According to LDA, a sheet of KYF2I2 (R3m) (1 layer) (remark: doubtful) has a vacuum work function of 6.7 eV. At the GFN1-xTB (tight binding) level, boron at the carbon position (B(C)) (site 2 of 2) in Si₂CGe (R3m) (substituted fraction x = 1/8) shows an electronic density of states near the Fermi level (within about 0.4 eV) of 0.107 states/eV per atom. At the SevenNet-l3i5 (machine-learned potential) level, BaPbHf2O6 (P4/mmm) shows an average volume per atom of 15 Å^3/atom. At the LDA level, Pb₂SeSO₆ (Pm) shows a formation energy from the elements of -1.4 eV per atom. At the r2SCAN level, a neutral aluminum vacancy (V(Al)) (next to 3 P and 1 Sb) in Al₃PAsSb (P3m1) (24 atoms per supercell, pure elements as reference) shows a defect formation energy of 3.9 eV. According to rev-vdW-DF2, a 2D sheet of MnSnCl₆ (manganese tin chloride) (R3) (layer count 2) (remark: doubtful: the reference from which the result counts may be unsound) has an IP of 6.6 eV. According to PBE, the (110) surface of rock-salt LiCl (Fm-3m) (3.6 Å film) has an IP of 7.0 eV. According to optB88-vdW, a (100) slab of HfGeO₄ (hafnium germanate) (Cmmm) (13.1 Å slab) has a CBM depth below vacuum of 6.9 eV.